With HSE06 ΔSCF on r2SCAN+rVV10 geometries, we obtain for a surface Hf atom (bonded to 6 O, and to O of the adsorbate; 3.2 Å below the adsorbate-free surface's top heavy atom; one of 3 alike) beside intact adsorbed Hf(OMe)4 on amorphous HfO$_{2}$ bearing 6.7 OH groups per square nanometer (0.84 nm⁻² coverage) (remark: its lab check passed, but had no case like this; one small patch, and a learned potential made the glass; less sure for a transition metal in a compound) a ΔBE(Hf 4f7/2) vs. the substrate peak of 0.25 eV.